{"compound": "MnNi5", "space_group": "Cmmm", "method": "MEAM (force field)", "lowest optical phonon at the zone centre (negative if imaginary) [cm⁻¹]": 181.3}